Computed values

Compound  Symmetry  Case  Theory  Remark  Surface energy [J/m2]
hexagonal Ni3Sn  -  (0001) surface plane, 4.2 Å film  RPBE  doubtful: it includes the strain energy of another functional's geometry  1.03
Zn5S2Se2Te  I-4m2  (100) surface, 6.1 Å film  SevenNet-l3i5+D3(BJ) (machine-learned potential)  -  0.60
Al2Cu  P-3m1  (11-20) surface, 4.3 Å film  LDA  doubtful: it includes the strain energy of another functional's geometry  1.33
Li2CuAlAs2  #160  (11-20) surface plane, 6.2 Å film  PET-MAD-S 1.6 (machine-learned potential)  -  0.63